Computed values

We ran HSE06-D3(BJ) on r2SCAN+rVV10 geometries on a ZrSSe/HfSe2 van der Waals bilayer midway between AbC AcB and AbC BaC stacking, upper ZrSSe layer with S facing HfSe2, Se facing vacuum and Zr in between (stacking listed bottom to top, anions in uppercase, layers strained to a common in-plane lattice constant) (remark: not checked against measurements) and found that its electrostatic potential of the top vacuum region relative to the bottom one is -72.2 mV. We ran r²SCAN on the recoil ejection of SiH from the surface of bare p(2×2) buckled-dimer (100) surface of silicon modified by adding 0.8 HBr per square nanometer (SiH with 3 Si-Si bonds to the surface given a translational kick straight out along the normal, its Si starting 2.02 Å under the highest atom, in a 1.18 nm² cell at 0 K) and found that its mean length of the Si-Si bonds anchoring it to the surface, before the kick is 2.38 Å, its length of the group's internal Si-H bond before the kick is 1.49 Å and its total Bader charge of the group before recoil is 0.16 e.